formula, system, functional, remark, "energy change of the surface reaction, each species adsorbed on its own [eV]"
CH3CCH* + O* → CH2CCH* + OH* on Ir(100), -, RPBE//rev-vdW-DF2, not checked against measurements, -0.06
"loss of one H atom from adsorbed CH3CH2I to the Mo(110) surface, leaving CH2CH2I* and H*, at a CH2CHCHCH2 precoverage of 1.8 per nm²", surface cell area 1.12 nm², rev-vdW-DF2, not checked against measurements; an adsorbed state may be short-lived; the layer has a lower arrangement that the search missed, -0.54
the reaction N2H4* + O* → NH2NH* + OH* on Ru(10-15) precovered with 8.9 O per nm², 1.35 nm² cell, optB88-vdW//rev-vdW-DF2, "not checked against measurements; the layer rearranges into a higher form than its reference, and a lower one may exist; the search may have missed a lower arrangement of the layer", 0.00
the reaction CH2CHNCH* → CHCHNCH* + H* on Al-terminated NiAl(100), -, RPBE//rev-vdW-DF2, not checked against measurements, -0.21
CH3O(a) → HCHO(a) + H(a) on the Rh(100) facet, -, rev-vdW-DF2, not checked against measurements, -0.36
reaction PtO(Cp)* → PtO* + (Cp)* on Pt(111), -, RPBE//rev-vdW-DF2, "this method puts whole depositions too far uphill; an adsorbate's ring lies on the surface, and has nearly left its metal", -0.60
reaction Cu(cyclo[CCHCHCHCH])* → Cu* + cyclo[CCHCHCHCH]* on Al/Cu-terminated θ-CuAl2(101), -, rev-vdW-DF2, this method puts whole depositions too far uphill, -0.14
the reaction CHNH* → CH* + NH* on Al/Cu-terminated η2-CuAl(001) (axes b < c < a), -, rev-vdW-DF2, not checked against measurements, 0.12